First-principles data

La1 O4 W1 in Cmmm, no. 65 / DFT-PBEsol / incompressibility 173 GPa
Li4 O1 S5 Sn2 in Cm, no. 8 / SevenNet-0 (machine-learned potential) / incompressibility 31 GPa
Na3 Nb1 S2 Se2 in Cmm2, no. 35 / DFT-PBEsol / incompressibility 8 GPa
Ge1 Pd8 in I4/mmm, no. 139 / DFT-r2SCAN / incompressibility 182 GPa
C5H8BrIN2OS in P-1 / SevenNet-l3i5+D3(BJ) (machine-learned potential) / incompressibility 13 GPa
Na2YSbTe4 in P2/m / DFT-r2SCAN / incompressibility 32 GPa
Fe5 Mn2 Zn1 in I4/mmm, no. 139 / DFT-PBEsol (remark: doubtful) / incompressibility 191 GPa
ordered In0.125Ga0.375Al0.5Sb in R3m, no. 160 / MACE-MPA-0+D3(BJ) (machine-learned potential) / incompressibility 56 GPa